{"formula": "KCN5O2", "sg": "P21/c", "xc": "MACE-MPA-0 (machine-learned potential)", "remark": "doubtful: it relaxed to a cell whose proportions differ from the given one's by over 8%", "E_f [eV/atom]": -0.2}